{"formula": "CaFeNiAs2", "sg": "I-4m2", "xc": "r²SCAN+SOC", "MCA constant [MJ/m³]": -0.30, "magneto-crystalline anisotropy energy E_MCA [meV per magnetic atom]": -0.16}
{"formula": "rubidium cerium vanadium sulfide (Rb₄Ce₃VS₈)", "sg": "R-3m", "xc": "HSE", "calculated electronic band gap [eV]": 1.39}